Calculated properties

* monoclinic ScCu2InO4 (space group C2/m, No. 12), Cd substituting for Cu (Cd_{Cu}) (site 2 of 3), 1 in 8: HSE calculated largest eigenvalue gap in the neighborhood of the Fermi level 1.596 eV, calculated energy gap between occupied and unoccupied states 0.000 eV
* YHBrI (space group P63mc), Se substituting for Br, 1 in 8: rVV10 (remark: doubtful: the moment doesn't fit the electron count, so bands are partly filled on this k-mesh) calculated largest eigenvalue gap in the neighborhood of the Fermi level 2.769 eV, calculated energy gap between occupied and unoccupied states 0.000 eV